First-principles data

[r2SCAN] ruthenium cobalt nickel silicide RuCoNi6Si8 in Pm, Al atom occupying a Si lattice site (site 7 of 8), substituted fraction x = 1/16: unit cell dimension a = 5.868 angstrom, b lattice parameter = 3.112 angstrom, unit-cell parameter c = 10.62 angstrom, average bond length at the dopant site (8 nearest neighbors) = 2.470 angstrom, relative variation of the volume per atom = 0.515 %
[HSE06] copper aluminum tin selenide CuAlSnSe4 in I-4: unit cell dimension a = 5.662 angstrom, unit-cell parameter c = 11.10 angstrom